Simulation summary

Q: What does PW91 give for Ta3O7F (space group Cmmm)?
A: The volume is 12.3 Å³ per atom.

Task: estimate the SevenNet-l3i5 (machine-learned potential) result for ZnAl2O4 spinel (space group Fd-3m) (+1.5% uniaxial strain along [111]).
Answer: energy relative to the unstrained cell 2.192 meV/atom and uniaxial stress, positive in tension 4.808 GPa

Q: What does GGA-PBEsol give for Ga₄As₃Bi (space group Pmm2) (at 6 GPa)?
A: The volume is 22.7 Å³ per atom.

Task: estimate the HSE06@PBE result for a nanosheet of GeSe.
Answer: ionization energy 4.40 eV